First-principles data

PBEsol predicts that interstitial He at the 60° dislocation with Burgers vector b = 1/2⟨110⟩ in platinum (Pt) (Fm-3m) (Burgers vector b = 1/2⟨110⟩, ξ = ⟨110⟩, glide on (111), linear defect density of 1 per 8.3 Å) has a nearest-neighbor distance of He in the bulk of 1.98 angstrom and a net charge on the helium atom from Löwdin population analysis, in the bulk of 0.09 e.